Calculated properties

SmYO2Br2 (space group Imma, No. 74) ((001) biaxial strain, ε = +0.5%) was studied in rVV10, where its longest center-to-vertex distance in the Sm coordination polyhedron equals 2.326 angstrom.